{"compound": "O3 Rb2 Sn2", "space_group": "C2/m, monoclinic", "method": "r2SCAN", "computed direct gap E_g^dir [eV]": 1.76}
{"compound": "Cu1 Ge2 Ti1", "space_group": "P4/nmm, tetragonal", "method": "PBEsol", "total magnetic moment per atom [μB/atom]": 0.00}